When the Ca-Ag-Bi compound Ca3AgBi3 (space group No. 12) is calculated with r²SCAN+rVV10, the avg. Bader vol. (Ca) is 15.8 Å^3, the avg. Bader vol. (Ag) is 25.7 Å^3 and the avg. Bader vol. (Bi) is 44.7 Å^3.